Compound  Case  Functional  Remark  Stable charge with the Fermi level at the VBM of amorphous HfO2 [e]  Stable charge with the Fermi level at the CBM of amorphous HfO2 [e]
O-deficient site (V_O) with added H close to the a-HfO<sub>2</sub>/a-SiO<sub>2</sub> interface  0.8 Å from interface 1 on the amorphous SiO<sub>2</sub> side  HISS  one site in one model; shallow levels aren't counted; the passivant doesn't stay bonded at the defect; includes a wider rearrangement of the stack  3  -1